Computed values

Task: estimate the HSE06 on r2SCAN geometries result for an O atom (bonded to 2 In and 1 Zn at 1.98 to 2.14 Å) in a-InGaZnO4 (defect-free, quenched sample 1) (remark: such values missed their lab check; a learned potential made the glass).
Answer: quadrupole coupling C_Q of ¹⁷O 3.87 MHz